compound & symmetry & method & modulus of rigidity (G) [GPa] & tensile modulus [GPa] \\
\hline
TiMoAl$_6$ & P4/mmm & r2SCAN & 106 & 251 \\
TiNiAl & Cmcm & r2SCAN & 97.1 & 240 \\
ScRuPtAl & F-43m & r2SCAN & 102 & 260 \\
NaB$_2$F$_7$ & P2$_1$ & r2SCAN & 5.3 & 13 \\
Th$_3$Sn$_2$N & P4/mbm & r2SCAN & 34 & 90 \\
Mg$_4$Ti$_4$B$_6$O$_5$ & P-3m1 & PBE & 150 & 359 \\
Heusler Ni$_2$TiGa & - & r2SCAN & 56.2 & 153 \\
CeCoIn$_5$ & P4/mmm & PBE & 39.3 & 98 \\
ScZrAs$_2$ & P4/mmm & r2SCAN & 68 & 170 \\
Rh$_2$MnSi & Pnma & r2SCAN & 60 & 162 \\
LuNi$_3$Zn$_2$ & P6/mmm & r2SCAN & 62 & 161 \\
HfHg & P4/nmm & r2SCAN & 30 & 82 \\
ScHfCo$_6$B$_4$ & P6/mmm & r2SCAN & 149.2 & 371 \\
YScB8 & P4/mbm & r2SCAN & 125 & 306 \\
LaNiZn$_4$ & P-6m2 & r2SCAN & 41.9 & 109 \\
TiCr$_2$H$_6$ & Immm & r2SCAN & 63 & 155 \\